an extra Mo atom in amorphous Ti38B25N37 (relaxed from the largest voids, mean over sites) was studied in r²SCAN (remark: a learned potential made the glass), where its Mo Bader charge at the local minimum equals 0.81 e, its Bader volume of Mo at rest equals 14.5 Å³, its Mo magnetic moment at the energy minimum equals 0.0 Bohr magnetons and its d_NN of Mo at its relaxed site equals 2.09 Å.
Within r2SCAN on r2SCAN+rVV10 geometries, a surface Mo atom (bonded to H and 10 Mo, and to C and Si of the adsorbate; 0.1 Å above the adsorbate-free surface's top heavy atom; one of 2 alike) beside reacted SiMe3Cl (split into C3H9Si (on Mo) and Cl (on Mo)) on adsorbate-free Mo(110) (coverage 0.89 per nm²) (remark: other products may be lower) is found to have an atoms-in-molecules (AIM) charge on Mo in the ground state of 0.13 e and a Bader charge on core-ionised Mo, counting the hole's positive charge of -0.32 e.